AgSe [R-3m], (11-20) surface
functional: DFT-r2SCAN
E_surf: 0.15 J/m²

Al2MgSi4C6(0001) slab [P-3m1]
functional: DFT-r2SCAN
E_surf: 1.06 J/m²

AlLaSrSiO6(100) slab [F-43m]
functional: DFT-r2SCAN
remark: may be polar
E_surf: 1.72 J/m²

SnCs2Br2F2(101) slab [Pnma]
functional: r2SCAN+rVV10
E_surf: 0.26 J/m²

Ti2AlAsO8(011) slab [C222]
functional: DFT-r2SCAN
E_surf: 1.07 J/m²

nickel silicide (Ni5Si3) [C2/c], (30-1) face, without spin polarization
functional: DFT-r2SCAN
E_surf: 1.89 J/m²

TaAgSi2O7(001) slab [P4bm]
functional: DFT-r2SCAN
remark: may be polar
E_surf: 0.68 J/m²

CaSnO2H2S2(0001) slab [P-3m1]
functional: r2SCAN+rVV10
E_surf: 0.12 J/m²

beryllium aluminum telluride (BeAl4Te7) [C2], (101) face
functional: DFT-r2SCAN
E_surf: 0.36 J/m²

Sc3B4S(01-18) slab [R-3m]
functional: DFT-r2SCAN
E_surf: 1.56 J/m²

intermetallic RhSn(20-21) slab [P-62m]
functional: DFT-PBEsol
E_surf: 1.48 J/m²

intermetallic Mo2Tc(112) slab [I4/mmm]
functional: r2SCAN+rVV10
E_surf: 3.38 J/m²

1T-hafnium(IV) selenide(0001) slab [P-3m1]
functional: r2SCAN+rVV10
E_surf: 0.16 J/m²

intermetallic Sr6Mg23Bi(111) slab [Fm-3m]
functional: DFT-r2SCAN
E_surf: 0.70 J/m²

silver magnesium cadmium iodide (Ag2Mg5Cd3I18) [C2], (111) face
functional: r2SCAN+rVV10
E_surf: 0.22 J/m²

LiVO3 (lithium metavanadate) [R3c], (01-12) face
functional: r2SCAN+rVV10
E_surf: 0.96 J/m²

AlInZnGeN4(110) slab [I-4]
functional: DFT-r2SCAN
E_surf: 1.96 J/m²

Rb2CdZn2GeTe6 [C2/c], (110) surface
functional: DFT-r2SCAN
E_surf: 0.26 J/m²

intermetallic SrAuIn4(150) slab [Cmcm]
functional: DFT-r2SCAN
E_surf: 0.62 J/m²

BiZnO3 [R3], (01-15) surface
functional: DFT-r2SCAN
E_surf: 0.48 J/m²

cadmium indium tin arsenide (CdIn2SnAs4) [I-4], (100) face
functional: r2SCAN+rVV10
E_surf: 0.77 J/m²

Li2ZnGeO4 (lithium zinc orthogermanate) [Pmn2_1], (120) face
functional: DFT-PBEsol
E_surf: 0.67 J/m²

rhodium iridium sulfide (Rh3IrS6) [P-1], (1-11) face
functional: r2SCAN+rVV10
E_surf: 1.50 J/m²

Rh3Sn2Ge [P-62m], (10-10) surface
functional: DFT-r2SCAN
E_surf: 1.50 J/m²